First-principles data

formula & case & method & remark & result \\
\hline
hydrogenated amorphous silicon carbonitride (SiCN:H) with 21% H (modelled as Si46N32C26H28) & reaction Si-H + HCl → Si-Cl + H2 of one molecule with one Si-H bond, at one 1.5 Å bond picked as typical, with the attacked Si bonded to H at 1.50, C at 1.78, C at 1.82 and C at 1.97 Å, and the leaving H to 1 Si, at the transition state & r2SCAN+rVV10 & the glass is a bond-switching model; other bonds change too & q_Bader(attacked Si) 2.65 e; q_Bader(leaving H) -0.10 e; Bader charge of the chlorine from the molecule -0.72 e; QTAIM charge of the transferred H atom 0.06 e \\
SiOCN (amorphous, 11 at% H, model formula Si₄₀O₄₀N₁₈C₁₀H₁₄) & reaction Si-O + HBr → Si-Br + H-O of one molecule with one Si-O bond, transition state of attack on Si bonded to 3 O and 1 N at one representative 1.62 Å bond, displacing O bonded to 2 Si at 120° to that bond & r2SCAN+rVV10 & the glass is a bond-switching model; the highest of 2 saddles; the attacked bond doesn't fully break; the search may have missed a lower form & q_Bader(attacked Si) 3.11 e; q_Bader(leaving O) -1.56 e; Bader charge of the bromine from the molecule -0.67 e; QTAIM charge of the transferred H atom 0.65 e \\
La₂Si₂O₇ in the amorphous state & reaction Si-O + HCl → Si-Cl + H-O of one molecule with one Si-O bond, one representative 1.69 Å bond, the attacked silicon having 4 O neighbours and the leaving O having 2 Si and 1 La neighbours at 90° and 135° from the bond, pre-reaction complex & r2SCAN+rVV10 & a learned potential made the glass; other bonds change too & q_Bader(attacked Si) 3.21 e; q_Bader(leaving O) -1.62 e; Bader charge of the chlorine from the molecule -0.45 e; QTAIM charge of the transferred H atom 0.42 e \\
Si₂N₂O in the amorphous state & reaction Si-N + HCl → Si-Cl + H-N of one molecule with one Si-N bond, at one 1.73 Å bond picked for a low transition state, with the attacked Si bonded to 1 O and 3 N, and the leaving N to 3 Si at angles of 93° and 156° to the bond, with the molecule beside it, before it reacts & r2SCAN+rVV10 & a learned potential made the glass & q_Bader(attacked Si) 3.09 e; q_Bader(leaving N) -2.30 e; Bader charge of the chlorine from the molecule -0.39 e; QTAIM charge of the transferred H atom 0.33 e \\
hydrogenated amorphous silicon, with 10% H (modelled as H12Si108) & reaction Si-Si + HBr → Si-Br + H-Si of one molecule with one Si-Si bond, at one 2.43 Å bond picked for a low transition state, with the attacked Si bonded to 4 Si, and the leaving Si to 4 Si at angles of 94°, 104° and 126° to the bond, at the transition state & r2SCAN+rVV10 & a learned potential made the glass & q_Bader(attacked Si) 0.14 e; q_Bader(leaving Si) -0.04 e; Bader charge of the bromine from the molecule -0.50 e; QTAIM charge of the transferred H atom -0.33 e \\
amorphous silicon nitride with excess silicon and 13 at.% incorporated H (SiN:H, simulated as Si₅₂N₅₆H₁₆) & reaction Si-H + NH3 → Si-NH2 + H2 of one molecule with one Si-H bond, at one 1.48 Å bond picked for a low transition state, with the attacked Si bonded to 1 H and 3 N, and the leaving H to 1 Si, before the molecule comes & r2SCAN+rVV10 & the glass is a bond-switching model & q_Bader(attacked Si) 2.98 e; q_Bader(leaving H) -0.67 e \\
fluorosilicate glass (SiOF) with 7% F (modelled as Si36F8O68) & reaction Si-F + H2S → Si-SH + HF of one molecule with one Si-F bond, at one 1.58 Å bond picked as typical, with the attacked Si bonded to F at 1.58, O at 1.60, O at 1.62 and O at 1.62 Å, and the leaving F to 1 Si, in the product & r2SCAN+rVV10 & the glass is a bond-switching model & q_Bader(attacked Si) 3.14 e; Bader charge of the sulfur from the molecule -0.64 e \\